Calculated properties

| Crystal | System | Functional | Remark | Energy of the heaped or upright form less the flat-lying form [eV] |
|---|---|---|---|---|
| cluster of 6 Ni atoms on Ti(0001) | without surface reaction | GGA-PBEsol | the same calculation in r2SCAN+rVV10 missed its lab check; a larger cell may hold a lower, longer shape; the program warned about an electronic state; the slab's magnetism may be an artefact | 1.26 |
| Au_3 on fully CH3-terminated Si(111) (one CH3 on each top Si atom) | without surface reaction | r²SCAN+rVV10 | this method missed its lab check; may include a change of the surface itself | -0.03 |
| cluster of 4 Al atoms on a 1L h-BN sheet | without surface reaction | GGA-PBEsol | the same calculation in r2SCAN+rVV10 missed its lab check | -0.25 |
| 3-atom W cluster on θ-TaN(0001) with a full layer of NH in the sites of the next N | without surface reaction | RPBE | the same calculation in r2SCAN+rVV10 missed its lab check; rests on an intact structure that is metastable against reacting with the surface; an idealized termination | -3.05 |